According to MACE-MPA-0 (machine-learned potential), MgGeNP in P3m1, no. 156 has a shear modulus (Hill average) of 42.49 GPa, a Young's modulus (Hill average) of 111.8 GPa, an elastic constant C11 of 170.7 GPa, an elastic constant C12 of 73.46 GPa, an elastic constant C13 of 58.27 GPa and an elastic constant C33 of 190.7 GPa.
At the DFT (PBE) level, GeSiCSn in Pmm2, no. 25 shows a formation energy of 0.4 eV/atom.